Task: estimate the transition-state theory on rev-vdW-DF2//r²SCAN+rVV10 result for the reaction SbH* → Sb* + H* (decomposition of an adsorbed fragment; the group's H moves to a surface Si atom that is two bonds from its site) bridging the two atoms of one dimer (Si and Si) on otherwise clean Si₀.₅Ge₀.₅(001)-(2×1) strained to the Si lattice constant (−2.0%) (slab model with a 2.36 nm² lateral cell) (remark: r2SCAN+rVV10 missed its lab check on barriers; one random arrangement of the alloy).
Answer: log10 of the rate constant of crossing the barrier in s⁻¹ (400 °C) 10.6, log10 of the rate constant of crossing the barrier in s⁻¹ (600 °C) 11.1, log10 of the rate constant of crossing the barrier in s⁻¹ (800 °C) 11.4 and log10 of the rate constant of crossing the barrier in s⁻¹ (1000 °C) 11.6

Q: What does transition-state theory on rev-vdW-DF2//r²SCAN+rVV10 give for the reaction Ga(C2H5)3(g) + H* → Ga(C2H5)2* + C2H6(g) (exchange with a surface group; the molecule's C atom bonds to the surface group's H atom, and the rest of the molecule stays on the surface) at a surface In atom on H-covered InN(0001) (H on three top atoms in four, 1.30 nm² cell) (remark: not checked against measurements)?
A: The log10 of the rate constant of crossing the barrier in s⁻¹ (from the adsorbed state, 400 °C) is 4.9, the log10 of the rate constant of crossing the barrier in s⁻¹ (from the adsorbed state, 550 °C) is 6.4 and the log10 of the rate constant of crossing the barrier in s⁻¹ (from the adsorbed state, 700 °C) is 7.4.

Q: What does transition-state theory on HSE06-D3(BJ)//r²SCAN+rVV10 give for the etch step (*N)2(*NH)Si(OH) + H2O(g) + H2O(g) → (*N)(*NH)Si(OH)2 + *NH + H2O(g) (H2O breaking the Si-N back bond (to *N), with a second H2O as the proton's relay) on (0001) face of beta-Si₃N₄ carrying 6.0 NH₂ and 6.0 NH groups per square nanometer (simulation box with 1.50 nm² in-plane area) (remark: r2SCAN+rVV10 missed its lab check on barriers; a lower path may exist)?
A: The log10 of the rate constant of crossing the barrier in s⁻¹ (from the adsorbed state, 25 °C) is -25.4, the log10 of the rate constant of crossing the barrier in s⁻¹ (from the adsorbed state, 250 °C) is -9.6 and the log10 of the rate constant of crossing the barrier in s⁻¹ (from the adsorbed state, 600 °C) is -1.1.

Task: estimate the transition-state theory on HSE06-D3(BJ)//r²SCAN+rVV10 result for the reaction Si-H* + Sn(iPr)(NMe2)3 → Si-Sn(iPr)(NMe2)2* + HNMe2 (ligand exchange on a hydrogen-ended surface) on H-terminated Si(100)-(2×1) with one H per dimer atom (simulation box cross-sectional area: 1.18 nm2) (remark: not checked against measurements).
Answer: log10 of the rate constant of crossing the barrier in s⁻¹ (from the adsorbed state, 100 °C) 7.9, log10 of the rate constant of crossing the barrier in s⁻¹ (from the adsorbed state, 200 °C) 8.9, log10 of the rate constant of crossing the barrier in s⁻¹ (from the adsorbed state, 300 °C) 9.6 and log10 of the rate constant of crossing the barrier in s⁻¹ (from the adsorbed state, 400 °C) 10.0

Task: estimate the transition-state theory on rev-vdW-DF2//r²SCAN+rVV10 result for the reaction H2O → OH* + H* (dissociative adsorption) on clean (0001) surface of Co (slab model with a 0.84 nm² lateral cell) (remark: r2SCAN+rVV10 missed its lab check on barriers).
Answer: log10 of the rate constant of crossing the barrier in s⁻¹ (from the adsorbed state, 300 °C) 5.9 and log10 of the rate constant of crossing the barrier in s⁻¹ (from the adsorbed state, 400 °C) 6.9

Q: What does transition-state theory on r²SCAN+rVV10 give for the etch step *Sn + *OH + HCl(g) + H2O(g) → *Sn-Cl + H2O(g) + H2O(g) (HCl turning OH into H2O, with H2O as the proton's relay) on hydroxylated rutile SnO2(110), with 4.7 terminal OH and 4.7 bridging OH per nm² (simulation box with 1.29 nm² in-plane area) (remark: not checked against measurements; a barrierless path may exist; may be too low, as electrons may enter the slab's coarsely sampled conduction band; sensitive to the slab's thickness; the products lie above the transition state)?
A: The log10 of the rate constant of crossing the barrier in s⁻¹ (from an intermediate, 25 °C) is 1.0, the log10 of the rate constant of crossing the barrier in s⁻¹ (from an intermediate, 250 °C) is 6.0 and the log10 of the rate constant of crossing the barrier in s⁻¹ (from an intermediate, 600 °C) is 8.6.

Task: estimate the transition-state theory on rev-vdW-DF2//r²SCAN+rVV10 result for the etch step (*Ge)GeCl3 → *GeCl + GeCl2(g) (GeCl2 leaving; once the site has reacted with 2 HCl) on Ge(111) surface with each topmost Ge atom bonded to one H atom (simulation box with 1.25 nm² in-plane area) (remark: r2SCAN+rVV10 missed its lab check on barriers).
Answer: log10 of the rate constant of crossing the barrier in s⁻¹ (25 °C) 2.4, log10 of the rate constant of crossing the barrier in s⁻¹ (250 °C) 7.1 and log10 of the rate constant of crossing the barrier in s⁻¹ (600 °C) 9.7

Q: What does transition-state theory on HSE06-D3(BJ)//r²SCAN+rVV10 with a ωB97M-V cluster correction give for the reaction O-H* + AlMe3 → O-AlMe2* + CH4 (first ligand exchange) on low-cristobalite SiO₂(101) carrying 2.4 TMS-capped sites (OSiMe3) and 2.4 OH per nm² (simulation box cross-sectional area: 1.63 nm2) (remark: r2SCAN+rVV10 missed its lab check on barriers)?
A: The log10 of the rate constant of crossing the barrier in s⁻¹ (from the adsorbed state, 300 °C) is 6.6 and the log10 of the rate constant of crossing the barrier in s⁻¹ (from the adsorbed state, 400 °C) is 7.3.